DFT results

α-quartz silicon(IV) oxide, interstitial oxygen adjacent to zirconium substituting for silicon (O$_{\mathrm{i}}$–Zr$_{\mathrm{Si}}$), total magnetic moment 1 μB for q = -1 and 0 μB for q = -2, metastable configuration at q = -1 by DD-r²SCAN (remark: such values missed their lab check) → vertical PL energy, conduction band electron captured by the defect at q = -1 2.38 eV, vertical excitation energy from the defect level to the CBM, initial charge state -2 6.63 eV, E$_{em}$ for hole capture at q = -2 (vertical, if radiative) 3.95 eV, vertical photoionization energy for hole emission from charge state -1 8.20 eV
indium gallium zinc oxide (InGaZnO$_{4}$) (space group P2/m), lithium substituting for zinc adjacent to aluminum substituting for gallium (LiZn–AlGa), no cation disorder, net spin moment per supercell 2 μB in charge state +1 and 1 μB in charge state 0 by DD-r²SCAN (remark: the pair isn't bound at some charges; such values missed their lab check) → vertical PL energy, conduction band electron captured by the defect at q = +1 1.86 eV, vertical photoionization energy for hole emission from charge state +1 2.22 eV
monoclinic gallium sesquioxide, interstitial oxygen adjacent to a hydrogen interstitial defect (O$_{\mathrm{i}}$–H$_{\mathrm{i}}$), total magnetic moment 1 μB for q = 0 and 0 μB for q = -1, metastable configuration at q = 0 by HSE (remark: one charge is never the lowest (negative U); the host also self-traps holes; such energies were too low in their lab check) → E$_{em}$ for hole capture at q = -1 (vertical, if radiative) 0.33 eV, vertical photoionization energy for hole emission from charge state 0 4.14 eV
beta-Si3N4 (space group P63/m), P on Si's site next to a vacancy of N, on the N site with 3 Si neighbours at a mean 1.74 Å, net spin 0 μB at charge 0 and 1 μB at charge -1 by DD-r²SCAN (remark: one charge is never the lowest (negative U); such values missed their lab check) → vertical PL energy, conduction band electron captured by the defect at q = 0 1.05 eV, vertical excitation energy from the defect level to the CBM, initial charge state -1 3.26 eV, E$_{em}$ for hole capture at q = -1 (vertical, if radiative) 3.69 eV, vertical photoionization energy for hole emission from charge state 0 5.90 eV
corundum (aluminum(III) oxide), arsenic substituting for aluminum (AsAl), total spin moment of 1 μB in the +1 charge state and 0 μB in the 0 charge state by r²SCAN (remark: one charge is never the lowest (negative U); such energies were too low in their lab check) → vertical PL energy, conduction band electron captured by the defect at q = +1 2.96 eV, vertical excitation energy from the defect level to the CBM, initial charge state 0 5.81 eV, E$_{em}$ for hole capture at q = 0 (vertical, if radiative) 1.34 eV, vertical photoionization energy for hole emission from charge state +1 4.19 eV
monoclinic hafnium(IV) oxide, hydrogen interstitial defect adjacent to a hafnium monovacancy (H$_{\mathrm{i}}$–V$_{\mathrm{Hf}}$), total spin moment of 1 μB in the 0 charge state and 0 μB in the -1 charge state by r²SCAN (remark: such energies were too low in their lab check) → vertical PL energy, conduction band electron captured by the defect at q = 0 2.22 eV
3C-carborundum (space group F$\bar{4}$3m), scandium substituting for silicon (ScSi), total spin moment of 1 μB in the 0 charge state and 0 μB in the -1 charge state by HSE (remark: such energies were too low in their lab check) → vertical PL energy, conduction band electron captured by the defect at q = 0 1.18 eV, vertical excitation energy from the defect level to the CBM, initial charge state -1 2.08 eV, E$_{em}$ for hole capture at q = -1 (vertical, if radiative) 0.15 eV, vertical photoionization energy for hole emission from charge state 0 1.05 eV
baddeleyite (zirconium(IV) oxide), arsenic substituting for zirconium (AsZr), total spin moment of 1 μB in the -2 charge state and 0 μB in the -3 charge state by HISS (remark: one charge is never the lowest (negative U); the same atoms are lower as another defect; a lower electronic state was found; the host also self-traps holes; such values missed their lab check) → E$_{em}$ for hole capture at q = -3 (vertical, if radiative) 4.36 eV
cadmium(II) telluride (CdTe), rhenium substituting for cadmium (ReCd), total magnetic moment 0 μB for q = +1 and 1 μB for q = 0, metastable configuration at q = 0 by HISS (remark: a lower electronic state was found; such values missed their lab check) → vertical PL energy, conduction band electron captured by the defect at q = +1 0.20 eV, vertical excitation energy from the defect level to the CBM, initial charge state 0 0.74 eV, E$_{em}$ for hole capture at q = 0 (vertical, if radiative) 1.11 eV, vertical photoionization energy for hole emission from charge state +1 1.65 eV
hafnium zirconate (HfZrO$_{4}$) (space group Pc), interstitial oxygen (O$_{\mathrm{i}}$), total spin moment of 1 μB in the +1 charge state and 0 μB in the 0 charge state by r²SCAN (remark: one charge is never the lowest (negative U); such energies were too low in their lab check) → vertical PL energy, conduction band electron captured by the defect at q = +1 3.29 eV
cubic yttrium sesquioxide (space group Ia$\bar{3}$), bismuth substituting for yttrium (BiY), Y site, CN = 6 (O), d$_{avg}$ = 2.28 Å, M = 0 μB (q = +2), 1 μB (q = +1) by HISS (remark: one charge is never the lowest (negative U); the host also self-traps holes; such values missed their lab check) → E$_{em}$ for hole capture at q = +1 (vertical, if radiative) 1.13 eV, vertical photoionization energy for hole emission from charge state +2 4.14 eV
hexagonal lanthanum sesquioxide, copper substituting for lanthanum (CuLa), total spin moment of 1 μB in the +1 charge state and 0 μB in the 0 charge state by r²SCAN (remark: it has rearranged away from the named sites; the same atoms are lower as another defect; such energies were too low in their lab check) → vertical PL energy, conduction band electron captured by the defect at q = +1 3.54 eV
magnesium monoxide (MgO), carbon substituting for oxygen (CO), total spin moment of 3 μB in the +1 charge state and 2 μB in the 0 charge state by HISS (remark: such values missed their lab check) → vertical PL energy, conduction band electron captured by the defect at q = +1 3.39 eV, vertical excitation energy from the defect level to the CBM, initial charge state 0 6.00 eV, E$_{em}$ for hole capture at q = 0 (vertical, if radiative) 1.81 eV, vertical photoionization energy for hole emission from charge state +1 4.42 eV
bixbyite diindium trioxide, oxygen–indium divacancy (VO–VIn), In site, CN = 6 (O), d$_{avg}$ = 2.19 Å, M = 1 μB (q = 0), 0 μB (q = -1) by HISS (remark: one charge is never the lowest (negative U); the host also self-traps holes; such values missed their lab check) → E$_{em}$ for hole capture at q = -1 (vertical, if radiative) 0.66 eV, vertical photoionization energy for hole emission from charge state 0 3.28 eV
rutile tin(IV) oxide (space group P4$_{2}$/mnm), cadmium substituting for tin (CdSn), total spin moment of 2 μB in the 0 charge state and 1 μB in the -1 charge state by r²SCAN (remark: such energies were too low in their lab check) → vertical PL energy, conduction band electron captured by the defect at q = 0 0.88 eV, vertical photoionization energy for hole emission from charge state 0 0.89 eV
indium monophosphide (InP), osmium substituting for indium (OsIn), total spin moment of 0 μB in the +1 charge state and 1 μB in the 0 charge state by HSE (remark: such energies were too low in their lab check) → vertical PL energy, conduction band electron captured by the defect at q = +1 0.17 eV, vertical excitation energy from the defect level to the CBM, initial charge state 0 0.52 eV, E$_{em}$ for hole capture at q = 0 (vertical, if radiative) 0.83 eV, vertical photoionization energy for hole emission from charge state +1 1.18 eV